Calculated properties

Formula  System  Theory  Remark  Result
NH$_2$/NH-terminated β-Si$_3$N$_4$(0001) (6.0 NH$_2$/nm², 6.0 NH/nm²)  etch step (*N)2(*NH)Zr(NH2) + HCl(g) → (*N)2(*NH)ZrCl + NH3(g) (HCl replacing NH2; Zr in place of the reacting Si atom; the site also has a dative bond to *NH), 1.50 nm² supercell  rev-vdW-DF2//r²SCAN+rVV10  not checked against measurements  overall reaction energy (isolated reactants to isolated products) -1.45 eV; ΔE (separated reactants → adsorbed products) -1.84 eV; E$_{des}$ of the gaseous product 0.39 eV
Be-alloyed rock-salt MgO containing 1 Be in place of Mg per 16 formula units  (111) film at +2% biaxial strain, space group Cm, pseudocubic axes a ≤ b ≤ c, single domain at 0 K and fixed strain  LDA  the same calculation in r2SCAN+rVV10 missed its lab check; r2SCAN+rVV10 misses the rise in permittivity seen in real (Be,Mg)O films  lowest principal value of the static dielectric constant κ 10.2; middle eigenvalue of the static dielectric tensor 10.4; largest principal component of the total (electronic + ionic) static dielectric tensor 10.8